DFT results

- gas-phase reaction Co(CO)3(NO) → Co(CO)2(NO) + CO: optB88-vdW//PBE0-D3(BJ) (remark: the same calculation in ωB97M-V missed its lab check) reaction enthalpy at 298 K 164.8 kJ/mol
- the gas-phase reaction TeH(NHMe) → Te + MeNH2: PBE0-D3(BJ) (remark: not checked against measurements; spin-orbit coupling is treated only roughly) reaction enthalpy at 298 K 56.3 kJ/mol, reaction entropy at 298 K and 1 bar 114 J/(mol K)
- gas-phase reaction PH2(SiH3) → PH + SiH4: PBE0-D3(BJ) (remark: not checked against measurements) reaction enthalpy at 298 K 242.7 kJ/mol, reaction entropy at 298 K and 1 bar 121 J/(mol K)
- gas-phase reaction GeH3(NEtMe) → GeH3(NHMe) + C2H4: CCSD(T)//PBE0-D3(BJ) (remark: not checked against measurements) reaction enthalpy at 298 K 75.1 kJ/mol
- gas-phase reaction SnMe3(NMe2) → SnHMe3 + MeN=CH2: CCSD(T)//PBE0-D3(BJ) (remark: not checked against measurements) reaction enthalpy at 298 K 90.6 kJ/mol
- gas-phase reaction AlH2(N(CH3)2) → AlH3 + CH3NCH2: optB88-vdW//PBE0-D3(BJ) (remark: the same calculation in ωB97M-V missed its lab check) reaction enthalpy at 298 K 182.7 kJ/mol
- gas-phase reaction SiH2(NEt2)2 + NH3 → SiH2(NH2)(NEt2) + HNEt2: CCSD(T)//PBE0-D3(BJ) (remark: not checked against measurements) reaction enthalpy at 298 K 3.0 kJ/mol
- the gas-phase reaction Hf(N(CH3)2)3Cp + SiH3NHSiH3 → Hf(N(SiH3)2)(N(CH3)2)3 + CpH, second reactant: a molecular model of an imide bridge; surface modeled: silicon nitride: r2SCAN-D4//ωB97X-D3(BJ) (remark: not checked against measurements) enthalpy of reaction at 298 K 45.9 kJ/mol
- gas-phase reaction SeH(hmds) → Se + SiMe3(NHSiMe3), hmds: bis(trimethylsilyl)amido: ωB97M-V//PBE0-D3(BJ) (remark: not checked against measurements) reaction enthalpy at 298 K 102.9 kJ/mol, ΔG (298 K, 1 bar) 63 kJ/mol, ΔG (500 K, 1 bar) 35 kJ/mol, ΔG (700 K, 1 bar) 8 kJ/mol
- Zn(C2H5)2 + CH3OH → Zn(C2H5)(CH3O) + C2H6 (gas-phase protonolysis): ωB97M-V//ωB97X-D3(BJ) enthalpy of reaction at 298 K -70.7 kJ/mol, Gibbs free energy of the products relative to the reactants at 100 °C and 1 bar -69.3 kJ/mol, Gibbs free energy of the products relative to the reactants at 200 °C and 1 bar -68.5 kJ/mol, Gibbs free energy of the products relative to the reactants at 300 °C and 1 bar -67.6 kJ/mol, Gibbs free energy of the products relative to the reactants at 400 °C and 1 bar -66.5 kJ/mol
- gas-phase reaction Mo(OEt)6 + H2O → Mo(OH)(OEt)5 + EtOH: ωB97M(2)//PBE0-D3(BJ) (remark: not checked against measurements) reaction enthalpy at 298 K 27.1 kJ/mol
- the gas-phase reaction GaMe3 + H2S → GaMe2(SH) + CH4: ωB97M-V//PBE0-D3(BJ) (remark: not checked against measurements) reaction enthalpy at 298 K -112.6 kJ/mol, ΔG (298 K, 1 bar) -110 kJ/mol, ΔG (500 K, 1 bar) -109 kJ/mol, ΔG (700 K, 1 bar) -108 kJ/mol
- the gas-phase reaction Al(CH3CH(CH2)CH3)2(EtCp) → Al(EtCp) + CH3CH(CH3)CH2CH2CH(CH3)CH3: CCSD(T)//PBE0-D3(BJ) (remark: not checked against measurements) reaction enthalpy at 298 K 29.5 kJ/mol
- gas-phase reaction SbH2(OMe) → SbH3 + HCHO: PBE0-D3(BJ) (remark: not checked against measurements) reaction enthalpy at 298 K 93.1 kJ/mol, reaction entropy at 298 K and 1 bar 143 J/(mol K)
- gas-phase reaction Rh(tfac)3 + H2 → RhH(tfac)2 + Htfac, tfac: trifluoroacetylacetonato: ωB97M(2)//PBE0-D3(BJ) (remark: not checked against measurements) reaction enthalpy at 298 K 83.3 kJ/mol
- gas-phase reaction ZrMe4 + NH3 → ZrMe3(NH2) + CH4: PBE0-D3(BJ) (remark: not checked against measurements) reaction enthalpy at 298 K -110.3 kJ/mol, reaction entropy at 298 K and 1 bar 9 J/(mol K)